First-principles data

r2SCAN predicts that Al3As2Sb (Imm2) has a computed band gap of 1.43 eV. PBE gives CaMg2As2 (C2/m) a computed band gap of 1.27 eV. HSE06 gives InAlAsSb (P3m1) a computed smallest direct gap of 0.638 eV. PBEsol gives PdNiSi2 (P21/m) a shortest distance between two atoms of 2.272 Å. MACE-MPA-0+D3(BJ) (machine-learned potential) predicts that the (110) thortveitite-type scandium disilicate surface (t_film = 10.3 Å) has a surface energy of 1.15 J/m². r2SCAN predicts that Pd3PtAs8 (R-3) has a density of 8.466 g/cm³, a mean distance to the nearest neighbour of 2.451 Å, a lattice constant a of 8.515 Å, a lattice constant c of 10.44 Å, a mean distance from Pt to its 6 nearest neighbours of 2.512 Å and a mean distance from Pd to its 6 nearest neighbours of 2.516 Å. PBEsol predicts that Mg(Ti) in Ti2TaAlC2 (P63/mmc) (Mg doping level: 8.33%) has a density of states within about 0.4 eV of the Fermi level of 0.342 states/eV per atom. LDA gives the (11-20) CdGa4As4S surface (R3m) (t_film = 6.0 Å) (remark: doubtful: it includes the strain energy of another functional's geometry) a surface energy of 0.77 J/m².